Task: estimate the HSE06 result for HfAl8C7 (R-3m).
Answer: net magnetization 0.00 μB/atom

Task: estimate the r²SCAN result for the zirconium molybdenum carbide ZrMoC2 (R-3m).
Answer: net magnetization 0.00 μB/atom

Q: What does r²SCAN give for RuTe8S7O32 (P1) (remark: the magnetic order is undecided)?
A: The net magnetization is 0.04 μB/atom.

Task: estimate the r²SCAN result for the Ca-Ag-In compound CaAgIn4 (Cmcm).
Answer: net magnetization 0.00 μB/atom

Q: What does HSE06+D3 give for MgIn2Te2Se2 (C2)?
A: The net magnetization is 0.00 μB/atom.

Task: estimate the HSE06 result for FeTiSbO6 (P42nm).
Answer: net magnetization 0.00 μB/atom

Task: estimate the r²SCAN result for the scandium indium hafnium nitride Sc2InHf2N3 (P63/mmc).
Answer: net magnetization 0.00 μB/atom

Q: What does r²SCAN give for Sc2NpO6 (P321) (remark: the magnetic order is undecided)?
A: The net magnetization is 0.11 μB/atom.

Q: What does r2SCAN+rVV10 give for ZrVGe (I4/mmm)?
A: The net magnetization is 0.00 μB/atom.

Q: What does r²SCAN give for the Mn-Al compound Mn5Al6 (Immm)?
A: The net magnetization is 1.29 μB/atom.

Task: estimate the r2SCAN+rVV10 result for the potassium bismuth sulfide KBiS2 (R-3m).
Answer: net magnetization 0.00 μB/atom

Q: What does r2SCAN+rVV10 give for Pd4Al (P213)?
A: The net magnetization is 0.00 μB/atom.

Q: What does PBEsol give for the scandium vanadium iron germanide Sc4V23FeGe24 (C2)?
A: The net magnetization is 0.04 μB/atom.

Task: estimate the r2SCAN+rVV10 result for Sc7PI12 (R-3).
Answer: net magnetization 0.00 μB/atom

Task: estimate the r²SCAN result for the radium tin oxide Ra4Sn4O11 (Amm2).
Answer: net magnetization 0.00 μB/atom

Task: estimate the r²SCAN result for monoclinic Dy2O3 (remark: 4f moments left out).
Answer: net magnetization 0.00 μB/atom